Calculated properties

With OFR2, we obtain for Sn substituting for Al in Rh6Al2B (space group Fm-3m) (1 in 8) a density of states within about 0.4 eV of the Fermi level of 0.736 states/eV per atom.
With r²SCAN+SOC, we obtain for Zn3Ga2Ge3N8 (space group No. 35) a density of states within about 0.4 eV of the Fermi level of 0.034 states/eV per atom.
With OFR2, we obtain for a neutral Al vacancy defect (Vac_{Al}) (14-fold site) in RuRh2Al3 (space group No. 123) (24-atom cell) a density of states within about 0.4 eV of the Fermi level of 0.514 states/eV per atom.
With DFT (r2SCAN), we obtain for Fe replacing Cu (Fe_{Cu}) in CoAg2Cu (space group No. 25) (1 in 8) (remark: doubtful: the cells may be in different spin or electronic states, so their differences needn't come from the stated change) a density of states within about 0.4 eV of the Fermi level of 0.434 states/eV per atom, a spin polarisation near the Fermi level of -35.90 %, a net spin moment of the cell of 18.61 μB and a largest spin moment on one atom of 3.263 μB.
Calculations on La8As3P3N (space group No. 166) with r²SCAN+D3(BJ)-ATM yield a density of states within about 0.4 eV of the Fermi level of 0.541 states/eV per atom.
Calculations on Zr replacing Ta (Zr_{Ta}) (site 2 of 4) in Ta4V5WC5 (space group No. 156) (8.33% Zr) with hybrid DFT (HSE06) yield a density of states within about 0.4 eV of the Fermi level of 0.314 states/eV per atom.
With BEEF-vdW, we obtain for Cd replacing Cu (Cd_{Cu}) (next to 8 In and 2 Ni) in NiAgCu2In8 (space group No. 21) (1 in 6) a density of states within about 0.4 eV of the Fermi level of 0.395 states/eV per atom.
Calculations on Pb replacing Sn (Pb_{Sn}) (next to 2 Ge and 2 Sn) in ordered Sn0.25Ge0.75 (space group No. 2) (1 in 8) with DFT (LDA) yield a density of states within about 0.4 eV of the Fermi level of 0.101 states/eV per atom.